PBE0-D3(BJ)//ωB97X-D3(BJ) predicts that the gas-phase protolysis Pt(CH3)3Cp + HI → Pt(CH3)2CpI + CH4 (remark: the same calculation in ωB97M-V missed its lab check on activation energies) has an enthalpy of the singlet transition state for step 1 of 2 relative to the separated reactants at 298 K of 74.8 kJ mol⁻¹.
r2SCAN-D4//ωB97X-D3(BJ) gives the gas-phase ligand-exchange reaction Ta(N(CH₃)₂)5 + SiH₂Cl₂ → TaH(N(CH₃)₂)4 + SiHCl₂N(CH₃)₂ (remark: not checked against measurements) an enthalpy of the singlet transition state for step 2 of 2 relative to the separated reactants at 298 K of 12.5 kJ mol⁻¹.
PW6B95-D3(BJ)//ωB97X-D3(BJ) predicts that the gas-phase ligand exchange Ni(CH2CHCH2)2 + SiH3N(CH3)2 → Ni(CH2CHCH2)(N(CH3)2) + SiH3CH2CHCH2 (remark: not checked against measurements) has an enthalpy of the singlet transition state for step 1 of 2 relative to the separated reactants at 298 K of 117.1 kJ mol⁻¹.
ωB97M-V//ωB97X-D3(BJ) gives the gas-phase silylation Ir(EtCp)(CO)2 + SiH4 → Ir(SiH3)(CO)2 + EtCpH (EtCpH: 1-ethylcyclopentadiene) (remark: not checked against measurements) an enthalpy of the singlet transition state for step 2 of 2 relative to the separated reactants at 298 K of 120.9 kJ mol⁻¹.
PW6B95-D3(BJ)//ωB97X-D3(BJ) gives the bimolecular gas-phase exchange RhF₆ + Zn(C₂H₅)₂ → Rh(C₂H₅)F₅ + Zn(C₂H₅)F (remark: not checked against measurements) a quartet-path TS enthalpy at 298 K, elementary step 1 of 2, from separated reactants of -355.0 kJ mol⁻¹.
PW6B95-D3(BJ)//ωB97X-D3(BJ) gives the gas-phase reaction of Rh(CH₂CHCH₂)(CO)₂ with SiH₄ giving the oxidative-addition product RhH(CH₂CHCH₂)(SiH₃)(CO)₂ (remark: the same calculation in ωB97M-V missed its lab check on activation energies; a lower saddle may exist; part of the path wasn't followed, so the barrier may be higher) a Δ‡H at 298 K referenced to the separated reactants (singlet reaction path) of 15.2 kJ mol⁻¹.